Simulation summary

Q: What does LDA give for Pt2CoFe (#139)?
A: The magnetic moment is 1.32 Bohr magnetons per atom.

Task: estimate the HSE06 result for In4CdZn3La4Mg4 (#215).
Answer: calculated band-gap energy 0.00 eV

Task: estimate the PET-OMat-S (machine-learned potential) result for a neutral In vacancy (site 5 of 7) in In7N6As (P1) (28-atom cell, from the pure elements).
Answer: ΔE_f 2.44 eV

Task: estimate the MACE-MPA-0 (machine-learned potential) result for the CoRuSc4(100) surface (#97) (12.5 Å film).
Answer: surface energy γ 1.11 J m⁻²

Task: estimate the MACE-MPA-0 (machine-learned potential) result for ZrHfBa3O7 (#63).
Answer: speed of sound (shear waves, polycrystal) 3.128 km s⁻¹ and Debye temperature from elastic constants 407.7 K

Task: estimate the r2SCAN result for the (010) surface of Ba2AgIn2 (C2/m) (10.4 Å film).
Answer: work function Φ 2.86 eV

Task: estimate the LDA result for CuAg9 (#47) (remark: doubtful: it includes the strain energy of another functional's geometry).
Answer: E_form 0.07 eV/atom

Task: estimate the PBEsol result for a Ni-on-Co substitution (site 1 of 6) in Co3IrRu3 (#156) (5.56% Ni).
Answer: near-Fermi-level density of states (DOS, window half-width ≈ 0.4 eV) 1.068 states/eV per atom, spin polarization ratio near the Fermi energy -11.18 %, total spin magnetic moment of the cell 25.26 Bohr magnetons and largest on-site spin moment 1.733 Bohr magnetons